Co$_5$Ni$_3$Ag$_2$ (P3m1, #156) by HSE06 => density of states N(E) averaged over approximately E$_F$ ± 0.4 eV 0.268 states/eV per atom, spin polarization near E$_F$ -17.70 %, largest local magnetic moment (spin contribution) 2.294 μ_B
WMo2Cr (F-43m) by PBEsol+DMFT => long-time d-shell moment in the paramagnet (maximum over sites) 0.195 μ_B, maximum short-time (τ = 0) d-shell moment 1.950 μ_B, quasiparticle mass enhancement 1.166
BaSrPd$_2$P$_2$ (P-3m1, #164), (11-20)-oriented surface, film thickness 4.1 Å by WC (remark: doubtful: it includes the strain energy of another functional's geometry) => surface energy σ 0.99 J m-2
Pt$_2$AuZn$_6$ (C2/m, #12), (100)-oriented surface, film thickness 8.1 Å by MACE-MPA-0 (machine-learned potential) => surface energy σ 1.17 J m-2
cubic K$_2$GeF$_6$, (111)-oriented surface, film thickness 14.2 Å by r2SCAN+rVV10 => CBM depth below vacuum 1.15 eV
Ta$_4$Mo$_5$ (I4/mmm, #139), (110)-oriented surface, film thickness 13.6 Å by HSE06 (remark: doubtful: it includes the strain energy of another functional's geometry) => surface energy σ 2.93 J m-2
MnIn2GeO6 (R3), Sb substituting for Mn, 1 in 4 by r2SCAN+rVV10 (remark: doubtful: the moment doesn't fit the electron count, so bands are partly filled on this k-mesh) => calculated widest gap in the density of states around E$_F$ 1.185 eV, calculated energy separation between the highest filled and lowest empty states 0.000 eV
V$_5$Cr$_4$Zn (P4/mmm, #123), (101)-oriented surface, film thickness 8.6 Å by r2SCAN => density of states N(E) averaged over approximately E$_F$ ± 0.2 eV 1.013 states/eV per atom
Ca$_2$Cu$_2$AsSb (P-6m2, #187), neutral V$_\text{As}$ center, 24 atoms/cell by r2SCAN => density of states N(E) averaged over approximately E$_F$ ± 0.4 eV 0.181 states/eV per atom
Mo$_2$S$_3$Se (R3m, #160), P$_\text{Se}$ center (site 1 of 2), substituted fraction x = 1/6 by rVV10 (remark: doubtful: it relaxed to a cell whose proportions differ from the given one's by over 8%) => substitution energy 1.08 eV
VMo$_4$ (C2/m, #12), (001)-oriented surface, film thickness 10.7 Å by HSE06 => calculated electronic band gap 0.00 eV
LaPtPdIn (P-6m2, #187), Ni$_\text{Pt}$ center, substituted fraction x = 1/8 by PBEsol => substitution energy 1.21 eV
Ba$_2$TaAs$_3$ (Cmcm, #63), (100)-oriented surface, film thickness 19.2 Å by r2SCAN => surface energy σ 0.62 J m-2
RbMg$_4$Bi$_3$ (P4/mmm, #123) by r2SCAN => cell parameter a 4.797 Å, unit-cell parameter c 11.45 Å
Ge$_3$STe$_2$ (P1, #1) by PBEsol => cell parameter a 4.188 Å, lattice constant b 7.073 Å, unit-cell parameter c 10.65 Å
ZnBr2 (P42/nmc), Bi substituting for Zn, 1 in 8 by r2SCAN+D3(BJ) => cell parameter a 3.872 Å, unit-cell parameter c 12.00 Å, average distance from the impurity site to the 4 nearest atoms 2.925 Å, per-atom volume change ΔV/V$_0$ 5.492 %
SnPt3Se8 (P-3m1), neutral Pt-on-Se antisite (site 1 of 4), 36-atom cell by rVV10 => density of states N(E) averaged over approximately E$_F$ ± 0.4 eV 0.208 states/eV per atom
SrNi$_2$Sb$_2$ (P4/nmm, #129), (100)-oriented surface, film thickness 6.7 Å by HSE06 => density of states N(E) averaged over approximately E$_F$ ± 0.2 eV 0.436 states/eV per atom
MnGaSi (I4/mmm, #139), (110)-oriented surface, film thickness 8.3 Å by PBEsol => surface energy σ 1.90 J m-2
Cu$_2$SiS$_3$ (Cmc2$_1$, #36), Ga$_\text{Cu}$ center, substituted fraction x = 1/12 by PBEsol => calculated widest gap in the density of states around E$_F$ 0.771 eV, calculated energy separation between the highest filled and lowest empty states 0.771 eV [expt.: undoped Cu2SiS3 (phase not stated): band gap 2.56 eV]
TiFe$_2$Al$_5$ (I4/mmm, #139) by PBEsol (remark: doubtful: it relaxed to a cell whose proportions differ from the given one's by over 8%) => polycrystalline shear wave velocity 4.025 km s⁻¹, θ$_D$ from the mean sound velocity 557.6 K
Ge$_2$C (I4$_1$/amd, #141), (110)-oriented surface, film thickness 14.7 Å by PBEsol => density of states N(E) averaged over approximately E$_F$ ± 0.2 eV 0.236 states/eV per atom
Zr$_3$Al$_2$O (P4$_1$32, #213) by PBEsol => cell volume per atom 16.3 A^3/atom
Sr2In2Al (C2/m), (001) surface, 10.5 Å film by r2SCAN+rVV10 => work function Φ 3.00 eV